Calculated properties

r2SCAN+rVV10 predicts that initially bare TiN(111), ending in Ti, after replacing 6.5 N per nm² by 3 Cl each (0.93 nm² cell) (remark: a rebuilt layer, which a real surface needn't reach; from a provisional projection; r2SCAN+rVV10's magnetism here may be an artefact; the slab may be too thin) has a mean ICOHP in the starting surface of the titanium–nitrogen back bonds that remain intact, surface Ti subsequently bonded to 1 added Cl of -3.15 eV and an avg. ICOHP (Ti–N back bonds, intact), after modification, surface Ti bound to 1 added Cl of -3.28 eV.
r2SCAN+rVV10 predicts that initially bare AlN(10-10), after replacing 2.2 N per nm² by 3 Cl each (0.93 nm² cell) (remark: from a provisional projection) has a mean ICOHP in the starting surface of the aluminum–nitrogen back bonds that remain intact, surface Al subsequently bonded to 1 added Cl of -6.07 eV and an avg. ICOHP (Al–N back bonds, intact), after modification, surface Al bound to 1 added Cl of -5.66 eV.
r2SCAN+rVV10 predicts that β-Si3N4(10-10) (bare starting surface) after loss of 2.3 N/nm² and uptake of 3 F per N lost (1.32 nm² surface cell) (remark: a rebuilt layer, which a real surface needn't reach; from a provisional projection) has a mean ICOHP in the starting surface of the silicon–nitrogen back bonds that remain intact, surface Si subsequently bonded to 1 added F of -8.18 eV and an avg. ICOHP (Si–N back bonds, intact), after modification, surface Si bound to 1 added F of -8.57 eV.
r2SCAN+rVV10 predicts that the surface formed by adsorbing HCl on bare GaN(10-10) at an areal density of 2.0 nm⁻² (0.99 nm² surface cell) (remark: from a provisional projection) has a mean ICOHP in the starting surface of the gallium–nitrogen back bonds that remain intact, surface Ga subsequently bonded to 1 added Cl of -6.69 eV and an avg. ICOHP (Ga–N back bonds, intact), after modification, surface Ga bound to 1 added Cl of -5.56 eV.